First-principles data

When a 2D slab of VAsBr [P3m1, no. 156] (1 layer) is calculated with PBE+D2, the electronic DOS in a window of about ±0.2 eV centered on the Fermi energy is 0.963 states/eV per atom, the spin polarization near the Fermi level is 88.37 % and the maximum site-projected spin moment is 0.858 Bohr magnetons. When the (11-20) surface plane of Zr$_2$CN [R-3m, no. 166] (8.2 Å film) is calculated with MACE-MPA-0 (machine-learned potential), the surface formation energy is 2.87 J/m2. We ran HSE06@PBE on a neutral Se vacancy (next to 1 Bi and 2 Sb) in a sheet of BiSbSe2Te (20-atom cell) and found that its ionisation energy is 4.90 eV. When the (100) surface plane of rutile RuO$_2$ (4.5 Å film) is calculated with DFT (PBE), the electronic DOS in a window of about ±0.2 eV centered on the Fermi energy is 0.962 states/eV per atom. When the (001) surface of HfTiO4 [P2/c] (7.6 Å film) is calculated with hybrid DFT (HSE06), the ionisation energy is 7.03 eV. When the (11-20) surface plane of ordered Ga$_{0.4}$Al$_{0.6}$As$_{0.8}$Sb$_{0.2}$ [R3m, no. 160] (8.3 Å film) is calculated with DFT (LDA) (remark: doubtful: it includes the strain energy of another functional's geometry), the surface formation energy is 0.75 J/m2. When ordered InCl$_{0.5}$Br$_{0.5}$ [Amm2, no. 38] is calculated with rev-vdW-DF2 (remark: without LO-TO splitting), the ω$_{max}$(Γ) is 113 cm⁻¹. We ran RPBE on the (11-20) surface plane of wurtzite AlAs (4.0 Å film) (remark: doubtful: it includes the strain energy of another functional's geometry) and found that its surface formation energy is 0.50 J/m2. When NaScSTe [R3m, no. 160] is calculated with PET-OMAD-S (machine-learned potential) (remark: without LO-TO splitting), the ω$_{max}$(Γ) is 294 cm⁻¹. When ordered Cd$_{0.5}$Zn$_{0.5}$O [Cmmm, no. 65] is calculated with DFT (PBE), the calculated bandgap energy is 0.16 eV. We ran optB88-vdW on the (001) surface plane of rock-salt PbSe (6.2 Å film) and found that its electron affinity is 3.29 eV. Measurements on PbSe (Fm-3m) find an electron affinity of 4.2 eV. We ran optB88-vdW on the (001) surface plane of B27 TiSi (12.4 Å film) and found that its work function Φ is 4.29 eV. We ran DFT (LDA) on a 2D slab of 1T-PtSe$_2$ (4 layers) (remark: doubtful) and found that its electronic DOS in a window of about ±0.2 eV centered on the Fermi energy is 0.204 states/eV per atom. When the (10-10) surface plane of NbReSi [P-62m, no. 189] (17.7 Å film) is calculated with DFT (r2SCAN), the electronic DOS in a window of about ±0.2 eV centered on the Fermi energy is 0.494 states/eV per atom. When the (111) surface of L12 Ag3Mg [Pm-3m] (9.6 Å film) is calculated with DFT (PBE) (remark: doubtful: the k-mesh, or the interpolation on it, may be too coarse), the work function Φ is 4.32 eV. We ran HSE06@PBE on a sheet of gamma-GaSe [R3m] (1 layer) and found that its electron affinity is 3.43 eV. Experiment gives GaSe (phase not stated) an electron affinity of 3.35 eV. We ran DFT (PBE) on the point defect Sb$_{\mathrm{P}}^{0}$ in ordered InP$_{0.5}$Sb$_{0.5}$ [P3m1, no. 156] (36-atom cell, from the pure elements) and found that its ΔE$_f$ is 0.08 eV. We ran MS2 on the point defect H$_{\mathrm{i}}^{0}$ in WC-type TaN (36-atom cell) and found that its electronic DOS in a window of about ±0.4 eV centered on the Fermi energy is 0.081 states/eV per atom. We ran DFT (r2SCAN) on a slab cut parallel to the (100) plane of Y$_2$Ni$_2$Ge (about 8 Å thick (on the ordered crystal's own axes), with Co for the outermost Ni) (remark: doubtful) and found that its electronic DOS in a window of about ±0.2 eV centered on the Fermi energy is 0.813 states/eV per atom. When Br substituting for S in wurtzite CdS [P63mc] (1 in 18) is calculated with DFT (PBE) (remark: doubtful), the ΔE$_{sub}$ is 0.63 eV. When CdPb [R-3m, no. 166] is calculated with DFT (LDA), the electronic DOS in a window of about ±0.2 eV centered on the Fermi energy is 0.424 states/eV per atom. When ordered PbS$_{0.6}$Te$_{0.4}$ [R-3m, no. 166] is calculated with DFT (PBEsol), the volume is 28.5 A^3/atom. We ran DFT (PBEsol) on the (001) surface plane of Co$_2$Cu [P2/m, no. 10] (12.1 Å film) and found that its work function Φ is 5.06 eV. We ran PET-OMat-S (machine-learned potential) on BiAsFeAlO6 [R3] (remark: doubtful: the cell and its end members may not have kept one structure) and found that its E$_{mix}$ (ref. Bi$_2$FeAlO$_6$ and As$_2$FeAlO$_6$, both R3) is 21.88 meV per atom. When a slab cut parallel to the (11-20) plane of GaAl$_2$Sb$_3$ (about 9 Å thick ({110} on the underlying cubic axes)) is calculated with DFT (PBEsol), the ionisation energy is 4.77 eV. When the point defect S$_{\mathrm{F}}$ in rutile MgF$_2$ [P4$_2$/mnm, no. 136] (under +1.5% of biaxial strain in the (001) plane, 1 in 16) is calculated with DFT (PBE), the cell parameter a is 4.754 angstrom, the lattice constant c is 3.156 angstrom, the mean distance between the dopant and its 3 nearest neighbours is 2.331 angstrom and the per-atom volume change ΔV/V$_0$ is 3.230 %. When Ta$_2$Nb$_5$WC$_2$N$_6$ [I4mm, no. 107] is calculated with PET-OMAD-S (machine-learned potential) (remark: doubtful: the cell and its end members may not have kept one structure), the E$_{mix}$ (ref. TaNb$_3$CN$_3$ and TaW$_3$CN$_3$, both P4mm) is 31.19 meV per atom. We ran SCAN on the point defect Mo$_{\mathrm{W}}$ in Ta$_3$WN$_4$ [P-6m2, no. 187] (1 in 4) (remark: doubtful: it includes the strain energy of another functional's geometry) and found that its ΔE$_{sub}$ is -0.65 eV. When the (110) surface plane of HfTi$_2$N$_3$ [I4/mmm, no. 139] (8.7 Å film) is calculated with vdW-DF-cx, the work function Φ is 2.66 eV. When the point defect Nb$_{\mathrm{Ta}}$ (next to 7 Ge and 3 Si) in Ta$_3$Ge$_5$Si [C2, no. 5] (1 in 9) is calculated with DFT (r2SCAN), the electronic DOS in a window of about ±0.4 eV centered on the Fermi energy is 0.300 states/eV per atom. When ordered Sn$_{0.125}$Ge$_{0.875}$ [Amm2, no. 38] is calculated with DFT (r2SCAN), the electronic DOS in a window of about ±0.4 eV centered on the Fermi energy is 0.038 states/eV per atom. When the (101) surface plane of SrRh$_2$Ge$_2$ [I4/mmm, no. 139] (11.8 Å film) is calculated with DFT (PBE), the electronic DOS in a window of about ±0.2 eV centered on the Fermi energy is 0.614 states/eV per atom.